Formula  Symmetry  Method  Superconducting temperature by isotropic Eliashberg theory [K]
cubic LuYRh2  Fm-3m, no. 225  isotropic Eliashberg theory in PBEsol  0.0
cubic La3Bi  Pm-3m, no. 221  isotropic Eliashberg theory in PBEsol  4.6
trigonal PtPo2  P-3m1, no. 164  isotropic Eliashberg theory in PBEsol  0.1
cubic MgRu2Si  Fm-3m, no. 225  isotropic Eliashberg theory in PBEsol  0.4